Within DFT (PBEsol), the band of the antisymmetric N-H stretch of hydrogen-bonded NH2 bonded to Hf and Si (one mode per cell) at the reacting site after the step N-H* + HfCl4 → N-HfCl3* + HCl on (0001) face of beta-Si₃N₄ carrying 6.0 NH₂ sites and 6.0 NH sites per nm² (1.5 nm² cell) (remark: the product may have lower forms) is found to have an avg. bond length (stretching bonds) of 1.034 angstrom.
Within ωB97X-D3(BJ), an intermediate of the gas-phase silylation Rh(EtCp)(cod) + SiH4 → Rh(SiH3)(cod) + EtCpH (singlet, whose only reacting bonds are the old Rh-C and the new Rh-Si; EtCpH: 1-ethylcyclopentadiene, cod: 1,5-cyclooctadiene) is found to have a molar entropy at 298 K and 1 bar referenced to the isolated reactants of -134.3 J/(mol K), an internuclear distance R(Rh–H) of the additional bond between the two reactant fragments of 1.55 angstrom, a Mayer bond order for the additional inter-reactant Rh-H bond of 0.72 and a Hirshfeld charge of the first reactant fragment of 0.20 e.
Within PBEsol on HSE06 geometries, a Cr-on-Si substitution (Cr_Si) in 3C-SiC (3C polytype, charge +1, spin 1/2, about D2d symmetry, nucleus: C with 4 Si at 1.88 to 1.89 Å, 3.62 Å from the atom with the most spin, mean of 4 alike) is found to have an isotropic HFCC for ¹³C of -0.84 MHz, an axial component b of the carbon-13 hyperfine tensor (A∥ = a + 2b) of -0.10 MHz and a Voronoi spin population of the atom of -0.005 electrons.
Cu on Si's site in TiSi in Pnma was studied in r2SCAN meta-GGA (remark: not checked against measurements), where its dissolution energy of Cu with elemental bulk Cu and Si as reference states equals 1.28 eV.
the SrO-terminated, hydroxylated and reconstructed tetragonal SrTiO₃(001) surface with two-Sr-bridging OH and lattice OH, after uptake of 5.0 HF per nm² (1.21 nm² cell) was studied in r2SCAN+rVV10 (remark: a rebuilt layer, which a real surface needn't reach), where its ⟨q_Bader⟩ before modification, surface Ti sites taking up 1 added F equals 2.33 e, its avg. Bader partial charge, surface Ti carrying 1 added F, after modification equals 2.32 e, its avg. Ti-O back bond length, surface before modification, intact bonds, surface Ti with 1 added F equals 1.930 angstrom and its avg. Ti-O back bond length, modified surface, intact bonds, surface Ti with 1 added F equals 1.924 angstrom.
gaseous SeCl(NEt2) (name: chloro(diethylamido)selenium) was studied in G0W0@ωB97X-D3(BJ)//ωB97X-D3(BJ), where its vertical ionization energy from occupied level 1 (counted from the HOMO, degenerate levels as one) equals 8.7 eV, its vertical ionization energy from occupied level 2 (counted from the HOMO, degenerate levels as one) equals 9.5 eV, its vertical ionization energy from occupied level 3 (counted from the HOMO, degenerate levels as one) equals 11.1 eV, its vertical ionization energy from occupied level 4 (counted from the HOMO, degenerate levels as one) equals 11.8 eV, its vertical ionization energy from occupied level 5 (counted from the HOMO, degenerate levels as one) equals 12.3 eV and its vertical ionization energy from occupied level 6 (counted from the HOMO, degenerate levels as one) equals 12.7 eV.
An added P atom in NiSi in Pnma, no. 62 (having taken the site of one Si, which it pushed off) was studied in r2SCAN meta-GGA (remark: another form has nearly the same energy), where its defect relaxation volume (192-site supercell) equals 18.3 Å^3, its nearest defect atom–Ni distance equals 2.19 angstrom and its Bader charge on the P point-defect atom equals -0.76 e.
Within rev-vdW-DF2//r2SCAN+rVV10, the reaction SiH3* → SiH2* + H* (decomposition of an adsorbed fragment; the group's H moves to a surface N atom that is two bonds from its site, and its Si atom bonds to a surface In atom that is three or more bonds from its site) at two bonded surface atoms (In-H and N-SiH3) on otherwise clean InN(10-10) surface (1.61 nm² cell) (remark: not checked against measurements) is found to have a ΔEr to the product at the lowest-energy site found of -1.06 eV.
An In atom (bonded to 5 O; to 4 O without the defect; 3.37 Å from the defect) at interstitial H (charge -1; as H on metal; nearest metals In at 1.7 Å, In at 2.7 Å, In at 2.9 Å, In at 3.3 Å and In at 3.4 Å) in amorphous In-Ga oxide (In:Ga = 2:1) was studied in r2SCAN meta-GGA (remark: not checked against measurements; a learned potential made the glass; usually not the lowest form at this charge; includes a lasting rearrangement of the glass; without the cell's charged background, about 0.2 eV higher per unit of positive charge; with the core hole its sign may differ), where its initial-state In 1s core-level binding energy shift relative to the In average in the defect-free film equals 0.03 eV and its initial-state In 1s core-level shift (CLS) from the same atom's binding energy in the pristine structure equals -0.06 eV.
Within r2SCAN ΔSCF on r2SCAN+rVV10 geometries, an O atom (bonded to N of the surface; accepting an H bond from O) of reacted O3 (split into O2 (on Si) and H2NO (with NH2 from the slab, with no bond to the surface)) on amorphous Si₂N₂O slab with 1.7 NH₂/nm², 3.4 OH/nm² and 3.4 NH/nm² on its surface (coverage 0.85 per nm²) (remark: its lab check passed, but had no case like this; one small patch, and a learned potential made the glass; the surface is metastable, as it has a lower form; other products may be lower) is found to have an O 1s CLS in the initial-state approximation, relative to the substrate peak of 2.37 eV.
Within r2SCAN+rVV10, a top Si atom (originally bonded to 4 O) carrying 2 dmae (the surface has 2 H on its O atoms; dmae = 2-dimethylaminoethoxide) on a-SiO₂ with 1.4 free OH/nm² (1.45 nm² cell) (remark: a state may be metastable; another Si also takes a fifth neighbour, which the equation doesn't show; one patch of a glass that a learned potential made; the site is in a strained three-membered ring; the surface is metastable, as it has a lower form) is found to have an atomic charge of Si from Bader analysis of 3.34 e, a total net charge on the ligands (Bader) of -1.56 e, an outward shift of the Si atom of -0.04 angstrom, a shortest Si-surface bond distance, d_min of 1.61 angstrom and a number of bonds still linking the Si atom to the surface of 2.
a single gold adatom supported on monolayer ZrS₂ in the 1T phase was studied in rev-vdW-DF2 (remark: the same calculation in r2SCAN+rVV10 missed its lab check on metal adatoms), where its energy change on adsorbing an isolated atom on the surface (negative if bound) equals -1.575 eV.
perovskite-phase SrHfO₃ with Zn occupying 1 of the Sr sites in 8 formula units (stress-free, space group Pm, pseudocubic axes a ≤ b ≤ c) was studied in DFT (PBEsol) (remark: not checked against measurements), where its lattice parameter a equals 4.051 angstrom, its cell parameter along the b axis equals 4.058 angstrom, its unit-cell dimension c equals 4.061 angstrom, its V/f.u. equals 66.75 Å^3, its ⟨B–X–B⟩ angle (B = octahedral cation, X = bridging anion) equals 153.8 ° and its maximum deviation of the cell angles from 90° equals 1.0 °.
Within r2SCAN on HSE06 geometries, the N self-interstitial paired with an Y-on-Al substitution (Nᵢ–Y_Al) in wurtzite AlN (charge +2, spin 1/2, about C1 symmetry, nucleus: N with 1 N at 1.19 Å, 2 Al at 1.96 to 2.00 Å and 1 Y at 2.42 Å, part of the defect, 1.19 Å from the atom with the most spin) is found to have a quadrupolar coupling constant CQ for nitrogen-14 of 2.99 MHz and a Voronoi spin population of the atom of 0.278 electrons.
Within HSE06 ΔSCF on r2SCAN geometries, a Sn-on-Ga substitution paired with a Mg-on-Ga substitution (Sn_Ga–Mg_Ga) in cubic GaAs (charge 0, atom: Mg with 4 As at 2.53 to 2.55 Å, part of the defect) (remark: such values missed their lab check, which had only other elements; one k-point can split like atoms by about 0.3 eV; the frozen core may make Mg's shifts 10 to 20% too large) is found to have a Mg 2p binding energy minus that of magnesium substituting for gallium in charge state -1 of 0.28 eV.
Within LAK on r2SCAN geometries, an O atom (bonded to 3 In and 1 Zn; 3.46 Å from the defect) at interstitial H (charge -1; as a hydroxyl; nearest metals Zn at 2.4 Å, In at 2.5 Å, Zn at 2.8 Å, Zn at 2.8 Å and Zn at 2.9 Å) in a-In-Zn-O (cation ratio In:Zn = 2:1) (remark: such values missed their lab check; a learned potential made the glass; it may ionize in a larger cell; metals trap two of the electrons, and in HSE06 such forms are almost never as stable as charge +1; includes a lasting rearrangement of the glass) is found to have a ¹⁷O quadrupolar coupling constant C_Q of -2.26 MHz.
An O atom (neighbours Ga at 1.84 Å (which has 4 O), Zn at 1.99 Å (5 O), Zn at 2.05 Å (4 O), Zn at 2.11 Å (4 O)) in a-Ga-Zn-O (cation ratio Ga:Zn = 1:1) (defect-free, quenched sample 7, 1 eV broadening, energy scale calibrated to ZnO's measured peak) was studied in r2SCAN with a full core hole (remark: such values missed their lab check; a learned potential made the glass), where its oxygen K-edge photoabsorption onset (defined by σ reaching 0.25 Mb) equals 532.40 eV, its centroid energy of the O K-edge absorption spectrum between 528 and 548 eV equals 538.74 eV, its X-ray absorption peak energy Ep (O K edge, 1st of 3 peaks) equals 535.5 eV, its O K-edge absorption peak energy (2nd of 3 peaks) equals 542.1 eV and its hν at O K-edge XAS peak 3 of 3 equals 546.2 eV.
An O atom (neighbours Ga at 1.79 Å (which has 3 O), In at 2.04 Å (4 O), Zn at 2.09 Å (3 O); 1.66 Å from the defect) at an O vacancy holding one H (charge 0; as H on metal; the missing O was bonded to 1 Ga and 2 Zn; nearest metals Zn at 1.6 Å, Zn at 2.0 Å, Ga at 2.3 Å, In at 3.1 Å and Ga at 3.4 Å) in amorphous oxide with a metal composition of In:Ga:Zn = 5:1:3 was studied in LAK on r2SCAN geometries (remark: a learned potential made the glass; it may ionize in a larger cell; this form is never the stable one in HSE06), where its local s spin magnetization inside the PAW sphere equals 0.007 electrons and its p-orbital spin population in the atom's PAW sphere equals 0.072 electrons.
Within r2SCAN meta-GGA, an added Y atom in a-LaAlO₃ (charge +3, mean over cells' lowest sites) (remark: this method missed its lab check; a learned potential made the glass) is found to have a nearest-neighbor distance of Y of 2.19 angstrom.
Within PBEsol ΔSCF on HSE06+D3(BJ) geometries, an O atom (bonded to 3 Hf at 2.01 to 2.15 Å; 2.4 Å from the defect's centre; 6.5 Å into the amorphous HfO2 from the other interface) at an O vacancy (charge +2; 5.1 Å into the amorphous HfO2 from the interface) in a stack of a-HfO₂/1L-MoS₂ heterostructure (remark: atoms' shifts narrowly missed their lab check; one small model of the interface; includes a wider rearrangement of the stack) is found to have a ΔBE (O 1s, same atom, with defect minus without) of 0.73 eV, an initial-state part of the defect-induced O 1s BE shift (same atom, with vs. without the defect) of 0.82 eV and a final-state contribution to the O 1s core-level shift relative to the same atom without the defect of -0.09 eV.
Within optB88-vdW on rev-vdW-DF2 geometries, an ordered monolayer of the carboxylic acid C11H5F17O2 (R-COOH → RCOO* + ½ H2, R = 1H,1H,2H,2H-perfluorodecyl) on pristine ZrN(100) (remark: this kind of calculation missed its lab check) is found to have a grafting density giving the lowest per-molecule energy (of 2.73, 3.18 and 3.82) of 3.82 molecules/nm².
The reaction GeH3CH3(g) → GeH2CH3* + H* (dissociative adsorption) at facing atoms of two dimer rows (bare Si and bare Si) on clean Si(001)-2×1 (2.36 nm² cell) was studied in r2SCAN+rVV10 (remark: the saddle may be that of another motion), where its zero-point energy correction to the activation energy from the adsorbed state equals 0.00 eV and its ZPE correction to the apparent activation barrier, measured from the separated reactants equals 0.02 eV.
As on N's site next to Fe on Ga's site in wurtzite GaN in P63mc (in its lowest form at each charge) was studied in DD-r2SCAN (remark: not checked against measurements), where its (+/0) defect level above the top of the valence band equals 1.35 eV, its linear pressure coefficient of ε(+1/0) − E_VBM equals 9 meV/GPa and its d(EC − ET)/dp, +1/0 level equals 28 meV/GPa.
Zn₂SnO₄ (P₄₁₂₂) with 6.25% Ga substitution for Zn (1.5×10²¹ cm⁻³) (periodic array of neutral dopants, site beside 6 O, at the undoped r2SCAN lattice, site symmetry 2, no spin-orbit coupling) was studied in HSE06 on r2SCAN geometries (remark: not checked against measurements; another form is close in energy, and other methods may prefer it), where its shift of the valence band maximum on doping, referenced to the host atomic cores equals -0.085 eV, its spectral weight retained by the valence band edge equals 93 %, its atom-projected weight of Ga at the valence band edge EV equals 0.1 %, its CBM energy of the doped crystal relative to the pristine CBM, after alignment at the host cores equals -0.272 eV, its Bloch character retained by the conduction band edge equals 99 % and its projection of the CBM state onto Ga equals 2.4 %.